Computed values

LAK on r2SCAN geometries gives an O atom (bonded to 2 In and 1 Zn; 3.27 Å from the defect) at an O vacancy holding one H (charge +1; as H on metal; the missing O was bonded to 4 In; nearest metals In at 2.1 Å, In at 2.2 Å, In at 2.4 Å, In at 2.7 Å and Zn at 3.0 Å) in amorphous In-Ga-Zn oxide (In:Ga:Zn = 2:1:3) (remark: such values missed their lab check; a learned potential made the glass) a ¹⁷O quadrupolar coupling constant C_Q of 4.30 MHz.
r2SCAN gives an O atom (bonded to 1 In and 2 Ga; 3.24 Å from the defect) at an O vacancy (charge +2; the missing O was bonded to 3 Ga; nearest metals Ga at 1.9 Å, Ga at 2.2 Å, Ga at 2.8 Å, Ga at 3.0 Å and Ga at 3.3 Å) in amorphous In-Ga oxide (In:Ga = 1:5) (remark: such values missed their lab check; a learned potential made the glass; includes a lasting rearrangement of the glass) a ¹⁷O quadrupolar coupling constant C_Q of 5.99 MHz and a quadrupolar asymmetry of 0.32.
r2SCAN predicts that an O atom (bonded to 3 Ga; 3.67 Å from the defect) at an O vacancy holding one H (charge +1; as H on metal; the missing O was bonded to 1 In, 1 Ga and 2 Zn; nearest metals Zn at 1.9 Å, Zn at 1.9 Å, In at 2.2 Å, Ga at 2.5 Å and Ga at 3.6 Å) in amorphous In-Ga-Zn oxide (In:Ga:Zn = 1:4:1) (remark: such values missed their lab check; a learned potential made the glass) has a ¹⁷O quadrupolar coupling constant C_Q of 5.81 MHz and a quadrupolar asymmetry of 0.67.
r2SCAN gives an O atom (bonded to 4 In; to 3 In without the defect; 3.93 Å from the defect) at an O vacancy (charge +2; the missing O was bonded to 2 In and 2 Zn; nearest metals Zn at 2.1 Å, In at 2.2 Å, In at 2.3 Å, Zn at 2.5 Å and Ga at 2.7 Å) in non-crystalline InGaZnO4 formed by cooling at 3 kelvin per picosecond (remark: such values missed their lab check; a learned potential made the glass; includes a lasting rearrangement of the glass) a ¹⁷O quadrupolar coupling constant C_Q of 2.85 MHz and a quadrupolar asymmetry of 0.54.
r2SCAN predicts that an O atom (bonded to 4 In; 3.12 Å from the defect) at interstitial H (charge +1; as a hydroxyl; nearest metals In at 2.4 Å, In at 2.4 Å, In at 2.5 Å, In at 2.7 Å and In at 3.5 Å) in amorphous In2O3 (remark: such values missed their lab check; a learned potential made the glass; the structure isn't a minimum in HSE06; the sign means little, as η is near 1) has a ¹⁷O quadrupolar coupling constant C_Q of 1.44 MHz and a quadrupolar asymmetry of 0.90.
HSE06 on r2SCAN geometries predicts that an O atom (bonded to 2 In and 1 Ga; 3.42 Å from the defect) at an O vacancy (charge +2; the missing O was bonded to 2 Ga and 1 Zn; nearest metals Ga at 2.0 Å, Zn at 2.5 Å, Zn at 3.1 Å, Ga at 3.2 Å and Zn at 3.4 Å) in amorphous InGaZnO_x (In/Ga/Zn molar ratio 1/3/6) (remark: such values missed their lab check; a learned potential made the glass; includes a lasting rearrangement of the glass) has a ¹⁷O quadrupolar coupling constant C_Q of 3.29 MHz.
LAK on r2SCAN geometries predicts that an O atom (bonded to 2 In and 1 Ga at 1.89 to 2.19 Å) in a-InGaO (In:Ga = 3:1) (melt-quench model no. 8, without defects) (remark: such values missed their lab check; a learned potential made the glass) has a ¹⁷O quadrupolar coupling constant C_Q of 3.10 MHz.
HSE06 on r2SCAN geometries predicts that an O atom (bonded to 3 In and 1 Zn; 3.56 Å from the defect) at an O vacancy (charge +2; the missing O was bonded to 4 In; nearest metals In at 2.4 Å, In at 2.4 Å, In at 2.7 Å, In at 2.9 Å and Zn at 3.6 Å) in amorphous In-Zn oxide (In:Zn = 2:1) (remark: such values missed their lab check; a learned potential made the glass) has a ¹⁷O quadrupolar coupling constant C_Q of 3.23 MHz.